First-principles data

At the PET-MAD-S 1.6 (machine-learned potential) level, Cs2CdZnF6 (Fm-3m) shows a min. optical phonon freq. at Γ (imag. as negative) of 84.64 cm-1.
According to GFN1-xTB (tight binding), ZrTi3S8 (R-3m) (at 1.5 GPa) has a min. optical phonon freq. at Γ (imag. as negative) of -77.29 cm-1.
According to HSE06, Sc3Se2S2 (C2/m) (+2% biaxial strain in the (001) plane) has a min. optical phonon freq. at Γ (imag. as negative) of 100.3 cm-1.
According to PBEsol, Ga$_4$C$_3$ (No. 166) (under biaxial strain of +0.8% in the (0001) plane) has a min. optical phonon freq. at Γ (imag. as negative) of 93.61 cm-1.